Computed values

Calculations on AgGa3Ti2 (space group Imm2, orthorhombic) with r2SCAN meta-GGA yield an interband ε2 (3 eV) of 16 and an interband ε2 (5 eV) of 13.
With GW (G0W0 from r2SCAN), we obtain for K2NiF4-type barium orthostannate a computed band gap of 4.80 eV.